ordered Ga₀.₂Al₀.₈As [I-4] by MACE-MPA-0 (machine-learned potential) => arithmetic mean of the Voigt and Reuss shear moduli 34.89 GPa, VRH-averaged elastic modulus E 91.49 GPa, ν_VRH 0.311, empirical-model Hv 5.268 GPa, polycrystalline P-wave velocity 5.705 km s⁻¹, transverse wave speed cT in a polycrystalline solid 2.987 km s⁻¹
Ge₅PbSi₂ [Pmm2] by hybrid DFT (HSE06) => arithmetic mean of the Voigt and Reuss shear moduli 50.20 GPa, VRH-averaged elastic modulus E 121.0 GPa, ν_VRH 0.205, polycrystalline P-wave velocity 4.997 km s⁻¹, transverse wave speed cT in a polycrystalline solid 3.042 km s⁻¹, Debye temperature from elastic wave velocities 347.0 K
RbClF6 [R-3m] by optB88-vdW => arithmetic mean of the Voigt and Reuss shear moduli 16.97 GPa, VRH-averaged elastic modulus E 44.17 GPa, c11 70.08 GPa, c12 26.86 GPa, c13 16.94 GPa
YAuNi [Imma] by MACE-MPA-0 (machine-learned potential) => arithmetic mean of the Voigt and Reuss shear moduli 34.44 GPa, VRH-averaged elastic modulus E 92.08 GPa, ν_VRH 0.337, polycrystalline P-wave velocity 3.676 km s⁻¹, transverse wave speed cT in a polycrystalline solid 1.823 km s⁻¹, Debye temperature from elastic wave velocities 230.7 K
half-Heusler ScPtSb [F-43m] by PET-OMAD-S (machine-learned potential) => arithmetic mean of the Voigt and Reuss shear moduli 53.17 GPa, VRH-averaged elastic modulus E 137.4 GPa, c11 166.4 GPa, c12 82.30 GPa, c44 62.19 GPa, ν_VRH 0.292
GaRh₇ [Fm-3m] by DFT (PBEsol) => arithmetic mean of the Voigt and Reuss shear moduli 140.4 GPa, VRH-averaged elastic modulus E 359.7 GPa, c11 403.0 GPa, c12 208.9 GPa, c44 179.8 GPa, ν_VRH 0.281
ordered Hf₀.₅Ti₀.₅Ir₃ [Fm-3m] by PET-MAD-S 1.6 (machine-learned potential) => arithmetic mean of the Voigt and Reuss shear moduli 174.1 GPa, VRH-averaged elastic modulus E 425.5 GPa, maximum zone-centre vibrational frequency of the computational cell 201.2 1/cm, mixing enthalpy with respect to Pm-3m TiIr₃ and Pm-3m HfIr₃ 21.42 meV per atom, ν_VRH 0.222, polycrystalline P-wave velocity 5.024 km s⁻¹
LiZnP [F-43m] by DFT (LDA) => arithmetic mean of the Voigt and Reuss shear moduli 59.15 GPa, VRH-averaged elastic modulus E 141.2 GPa, c11 144.8 GPa, c12 42.66 GPa, c44 65.24 GPa
InLaN₃Sc [P2/m] by MACE-MPA-0 (machine-learned potential) => arithmetic mean of the Voigt and Reuss shear moduli 65.27 GPa, VRH-averaged elastic modulus E 168.4 GPa, ν_VRH 0.290, polycrystalline P-wave velocity 5.812 km s⁻¹, transverse wave speed cT in a polycrystalline solid 3.160 km s⁻¹, Debye temperature from elastic wave velocities 431.1 K
CdInGaSnAs4 [I-4] by DFT (PBEsol) => arithmetic mean of the Voigt and Reuss shear moduli 28.13 GPa, VRH-averaged elastic modulus E 72.68 GPa, maximum zone-centre vibrational frequency of the computational cell 241.7 1/cm, mixing enthalpy with respect to I-42m CdIn₂SnAs₄ and I-42m CdGa₂SnAs₄ -2.616 meV per atom, ν_VRH 0.292, polycrystalline P-wave velocity 4.138 km s⁻¹
AsB₆P₂Sb₃ [P3m1] by DFT (PBEsol) => arithmetic mean of the Voigt and Reuss shear moduli 101.7 GPa, VRH-averaged elastic modulus E 240.1 GPa, c11 264.5 GPa, c12 69.56 GPa, c13 30.54 GPa, c33 340.1 GPa
CaInNY₂ [P4/mmm] by SevenNet-0 (machine-learned potential) => arithmetic mean of the Voigt and Reuss shear moduli 34.16 GPa, VRH-averaged elastic modulus E 87.34 GPa, c11 132.4 GPa, c12 54.73 GPa, c13 38.53 GPa, c33 83.86 GPa
Cs₂H₆Pd [Fm-3m] by DFT (LDA) => arithmetic mean of the Voigt and Reuss shear moduli 5.51 GPa, VRH-averaged elastic modulus E 14.85 GPa, c11 23.10 GPa, c12 12.76 GPa, c44 5.75 GPa
TaNbAu [P4/nmm] by PET-MAD-S 1.6 (machine-learned potential) => arithmetic mean of the Voigt and Reuss shear moduli 47.22 GPa, VRH-averaged elastic modulus E 128.6 GPa, c11 188.2 GPa, c12 144.4 GPa, c13 128.2 GPa, c33 215.2 GPa
WC-type zirconium monotelluride by PET-OMAD-S (machine-learned potential) => arithmetic mean of the Voigt and Reuss shear moduli 64.27 GPa, VRH-averaged elastic modulus E 158.7 GPa, c11 144.3 GPa, c12 52.17 GPa, c13 81.11 GPa, c33 210.5 GPa
AlNaS₂ [P-3m1] by DFT (PBEsol) => arithmetic mean of the Voigt and Reuss shear moduli 39.47 GPa, VRH-averaged elastic modulus E 98.01 GPa, c11 140.6 GPa, c12 43.61 GPa, c13 22.29 GPa
Mg₂O₈Zr₃ [C2/m] by DFT (PBEsol) => arithmetic mean of the Voigt and Reuss shear moduli 42.67 GPa, VRH-averaged elastic modulus E 114.8 GPa, ν_VRH 0.345, polycrystalline P-wave velocity 6.339 km s⁻¹, transverse wave speed cT in a polycrystalline solid 3.086 km s⁻¹
ordered Mg₀.₅Zn₀.₅In₂O₄ [F-43m] by PET-OMAD-S (machine-learned potential) => arithmetic mean of the Voigt and Reuss shear moduli 49.32 GPa, VRH-averaged elastic modulus E 132.4 GPa, c11 188.2 GPa, c12 116.0 GPa, c44 60.78 GPa, ν_VRH 0.342
Al₂WZn [I-4m2] by PET-OMat-S (machine-learned potential) => arithmetic mean of the Voigt and Reuss shear moduli 103.3 GPa, VRH-averaged elastic modulus E 249.7 GPa, c11 251.1 GPa, c12 110.6 GPa, c13 69.35 GPa, c33 284.4 GPa
MoP₄Ta₂Zr [Pmm2] by MACE-MPA-0 (machine-learned potential) => arithmetic mean of the Voigt and Reuss shear moduli 103.0 GPa, VRH-averaged elastic modulus E 259.1 GPa, ν_VRH 0.257, polycrystalline P-wave velocity 5.930 km s⁻¹, transverse wave speed cT in a polycrystalline solid 3.390 km s⁻¹, Debye temperature from elastic wave velocities 449.0 K
Pt₆SbSn [Fm-3m] by PET-OMat-S (machine-learned potential) => arithmetic mean of the Voigt and Reuss shear moduli 34.58 GPa, VRH-averaged elastic modulus E 97.56 GPa, c11 227.2 GPa, c12 159.6 GPa, c44 35.09 GPa, ν_VRH 0.411
AlAs₄AuGa₂ [I-42m] by PET-OMAD-S (machine-learned potential) => arithmetic mean of the Voigt and Reuss shear moduli 15.42 GPa, VRH-averaged elastic modulus E 43.02 GPa, c11 74.66 GPa, c12 58.04 GPa, c13 64.78 GPa, c33 101.4 GPa
Pb₄S₃Se₂Sn [I4mm] by PET-OMAD-S (machine-learned potential) => arithmetic mean of the Voigt and Reuss shear moduli 23.08 GPa, VRH-averaged elastic modulus E 60.24 GPa, c11 83.79 GPa, c12 60.67 GPa, c13 11.24 GPa, c33 130.3 GPa
CoGe₂Zr [P4/nmm] by MACE-MPA-0 (machine-learned potential) => arithmetic mean of the Voigt and Reuss shear moduli 78.17 GPa, VRH-averaged elastic modulus E 195.8 GPa, c11 219.6 GPa, c12 86.62 GPa, c13 100.6 GPa, c33 176.1 GPa
Bi₃Ga₄In₂P₃ [P3m1] by PET-OMat-S (machine-learned potential) => arithmetic mean of the Voigt and Reuss shear moduli 18.73 GPa, VRH-averaged elastic modulus E 49.09 GPa, c11 65.99 GPa, c12 28.18 GPa, c13 29.53 GPa, c33 84.39 GPa
SrLuAgSe3 [Cmcm] by MACE-MPA-0 (machine-learned potential) => arithmetic mean of the Voigt and Reuss shear moduli 21.81 GPa, VRH-averaged elastic modulus E 56.18 GPa, ν_VRH 0.288, polycrystalline P-wave velocity 3.316 km s⁻¹, transverse wave speed cT in a polycrystalline solid 1.810 km s⁻¹, Debye temperature from elastic wave velocities 204.8 K
ScZr₃ [P4/mmm] by PET-OMat-S (machine-learned potential) => arithmetic mean of the Voigt and Reuss shear moduli 24.65 GPa, VRH-averaged elastic modulus E 66.51 GPa, c11 112.2 GPa, c12 44.94 GPa, c13 64.34 GPa, c33 89.94 GPa
BaLa2SnO6 [R3] by MACE-MPA-0 (machine-learned potential) => arithmetic mean of the Voigt and Reuss shear moduli 34.39 GPa, VRH-averaged elastic modulus E 92.16 GPa, c11 178.9 GPa, c12 97.66 GPa, c13 61.14 GPa, c33 109.6 GPa
CoRu₅TaW [Immm] by PET-OMat-S (machine-learned potential) => arithmetic mean of the Voigt and Reuss shear moduli 135.9 GPa, VRH-averaged elastic modulus E 349.3 GPa, maximum zone-centre vibrational frequency of the computational cell 248.8 1/cm, mixing enthalpy with respect to I4/mmm Ta₂CoRu₅ and I4/mmm W₂CoRu₅ -5.666 meV per atom, ν_VRH 0.285, polycrystalline P-wave velocity 5.765 km s⁻¹
MoPdSe₄ [P2₁/c] by SevenNet-l3i5 (machine-learned potential) => arithmetic mean of the Voigt and Reuss shear moduli 24.29 GPa, VRH-averaged elastic modulus E 67.37 GPa, maximum zone-centre vibrational frequency of the computational cell 206.3 1/cm, ν_VRH 0.387, polycrystalline P-wave velocity 4.312 km s⁻¹, transverse wave speed cT in a polycrystalline solid 1.853 km s⁻¹
Mg3Zn3SiO8 [C2/m] by SevenNet-l3i5 (machine-learned potential) => arithmetic mean of the Voigt and Reuss shear moduli 67.68 GPa, VRH-averaged elastic modulus E 175.7 GPa, ν_VRH 0.298, polycrystalline P-wave velocity 7.165 km s⁻¹, transverse wave speed cT in a polycrystalline solid 3.842 km s⁻¹, Debye temperature from elastic wave velocities 587.8 K
KNa2As [R3m] by PET-MAD-S 1.6 (machine-learned potential) => arithmetic mean of the Voigt and Reuss shear moduli 10.17 GPa, VRH-averaged elastic modulus E 24.98 GPa, c11 46.10 GPa, c12 12.08 GPa, c13 1.63 GPa, c33 24.85 GPa